r²SCAN run on amorphous indium zinc oxide with an atomic In:Zn ratio of 2:1, In atom (bonded to 6 O; 3.34 Å from the defect) at an O vacancy holding one H (charge -1; as H on metal; the missing O was bonded to 2 In and 2 Zn; nearest metals Zn at 1.8 Å, In at 1.8 Å, Zn at 2.3 Å, In at 2.3 Å and Zn at 3.3 Å) (remark: not checked against measurements; a learned potential made the glass; the structure isn't a minimum in HSE06; it may ionize in a larger cell; metals trap two of the electrons, and in HSE06 such forms are almost never as stable as charge +1; without the cell's charged background, about 0.2 eV higher per unit of positive charge; with the core hole its sign may differ) finished: initial-state indium 1s core-electron binding energy minus its mean value in the film without defects = 0.12 eV, In 1s binding energy shift without final-state effects, relative to the same atom in the absence of the defect = 0.20 eV
LAK on r2SCAN geometries run on amorphous indium gallium oxide with an atomic In:Ga ratio of 1:1, O atom (bonded to 3 In and 1 Ga at 1.94 to 2.38 Å), quenched, defect-free, sample ID 6 (remark: such values missed their lab check; a learned potential made the glass) finished: ¹⁷O QCC (C_Q) = -1.86 MHz
r2SCAN ΔSCF on r2SCAN+rVV10 geometries run on amorphous InGaZnO₄ surface at a coverage of 6.9 OH per nm², C atom (bonded to N and 3 C; C-N 1.52 Å, C-C 1.53 Å) of intact adsorbed SiH2(NHtBu)2, surface coverage 0.43 nm⁻² (remark: not checked against measurements; one small patch, and a learned potential made the glass; the surface is metastable, as it has a lower form; a bond of the surface opens) finished: core-level C 1s binding-energy shift (relative to C bonded to N and 3 C in gaseous SiH2(NHtBu)2) = -0.43 eV, initial-state part of the C 1s shift (relative to C bonded to N and 3 C in gaseous SiH2(NHtBu)2) = 0.54 eV, final-state (screening) part of the C 1s shift (relative to C bonded to N and 3 C in gaseous SiH2(NHtBu)2) = -0.97 eV
r2SCAN with semicore states run on amorphous Ga₂O₃, Ga atom (bonded to 4 O at 1.82 to 1.87 Å) (the higher in coupling of 2 such), quenched, defect-free, sample ID 8 (remark: such values missed their lab check; a learned potential made the glass; the sign means little, as η is near 1) finished: ⁷¹Ga quadrupolar coupling constant C_Q = 21.5 MHz
B3LYP-D4/C-PCM run on the first transition state in the aqueous cleavage of the Ti-O bond of Ti(OH)2F-OTi(OH)3 (a cluster model of TiO2) by HF2⁻, 3 further explicit waters, etchant at 1 mol/L, a path on which the metal first binds the new group; at this point: Ti-F forms finished: Ti–O distance to the leaving group = 1.758 Å, magnitude of the imaginary frequency ν‡ = 75 cm⁻¹, length of the partially formed Ti-F bond = 2.862 Å, entering group–reaction centre–leaving group angle = 76 deg
G0W0@ωB97X-D3(BJ)//ωB97X-D3(BJ) run on gaseous Nb(SiMe3)F4, name: tetrafluoro(trimethylsilyl)niobium (remark: not checked against measurements) finished: vertical ionization energy from occupied level 7 (counted from the HOMO, degenerate levels as one) = 14.7 eV, vertical ionization energy from occupied level 8 (counted from the HOMO, degenerate levels as one) = 14.7 eV, vertical ionization energy from occupied level 9 (counted from the HOMO, degenerate levels as one) = 14.8 eV, vertical ionization energy from occupied level 10 (counted from the HOMO, degenerate levels as one) = 14.9 eV, vertical ionization energy from occupied level 11 (counted from the HOMO, degenerate levels as one) = 15.2 eV, vertical ionization energy from occupied level 12 (counted from the HOMO, degenerate levels as one) = 15.3 eV
ωB97X-D3(BJ) run on gaseous MgH(NEt2)⁻, doublet, anion of: (diethylamido)hydridomagnesium (remark: the ion is at best metastable) finished: charge on the Mg atom from Hirshfeld population analysis (HPA) = -0.09 e, charge from Hirshfeld population analysis on the lone H bound to the central Mg = -0.32 e, diethylamido (NEt2) Hirshfeld group charge = -0.60 e, Hirshfeld spin density on Mg = 0.83, spin population (Hirshfeld) of the terminal hydrogen attached to the central magnesium = 0.06, sum of Hirshfeld atomic spin populations over the diethylamido ligand = 0.11
HSE run on a-HfO₂/a-SiO₂ stack, Hf atom (bonded to 6 O at 2.03 to 2.22 Å; 4.9 Å from the defect's centre; 3.2 Å into the amorphous HfO2 from the interface) at interstitial O (charge 0; 0.7 Å into the amorphous SiO2 from the interface) in a stack (remark: one small model of the interface; includes a wider rearrangement of the stack; atoms move off their sites) finished: IAO-derived net atomic charge q(Hf) in the ground state = 1.63 e